- Zr$_5$O$_2$N in C2/c: r2SCAN plasma frequency 1.90 eV, rms Fermi velocity ⟨v_F²⟩^(1/2) 2.22 ×10⁵ m/s, ρ·λ 32.3 ×10⁻¹⁶ Ω m², lowest plasma frequency ω$_p$ 1.43 eV, maximum plasma frequency 2.34 eV, resistivity–mean free path product along the best axis 22.2 ×10⁻¹⁶ Ω m²
- VCo2Pt2 in Cmcm: r2SCAN μ_V -1.27 μ_B